DFT results

We ran r2SCAN meta-GGA on the point defect Snᵢ⁰ in Zr₆FeSn₂ (space group P6̄2m, hexagonal) (27-atom cell) and found that its largest shift of a host atom is 2.588 Å.